First-principles data

Calculations on the Sr–Ti complex (SrHf–TiHf) in ordered Hf0.5Zr0.5O2 (space group Pc) (polar orthorhombic, layer-by-layer Hf/Zr ordering on (001), defect charge -1, total spin 1/2, defect point group ≈ C1) with r2SCAN on HSE06 geometries (remark: this charge is never the stable one) yield a combined contribution of all hafnium atoms to the net spin magnetisation of -0.02 electrons, a combined contribution of all oxygen atoms to the net spin magnetisation of 1.00 electrons, a combined contribution of all strontium atoms to the net spin magnetisation of 0.02 electrons, a combined contribution of all titanium atoms to the net spin magnetisation of 0.00 electrons and a combined contribution of all zirconium atoms to the net spin magnetisation of -0.01 electrons.

With DD-PBE0 on HSE06 geometries, we obtain for the Sn–W complex (SnHf–WHf) in monoclinic HfO2 (Q = -2, S = 1, ~C1) a combined contribution of all hafnium atoms to the net spin magnetisation of 0.07 electrons, a combined contribution of all oxygen atoms to the net spin magnetisation of 0.45 electrons, a combined contribution of all tin atoms to the net spin magnetisation of 0.00 electrons and a combined contribution of all tungsten atoms to the net spin magnetisation of 1.48 electrons.